First-principles data

clean 2×1-reconstructed Si(001) surface, band of the Si-Si stretch of SiH2 bonded to two Si (mixed with the motion of the slab's own bonds; the higher in wavenumber of 2 such; one mode per cell) at the reacting site after the step SiH2(g) → SiH2* (at the two atoms of one dimer (bare Si and bare Si)), simulation cell of 2.4 nm² / GGA-PBEsol (remark: the product may have lower forms) / vibrational frequency in the harmonic approximation: 502 cm^-1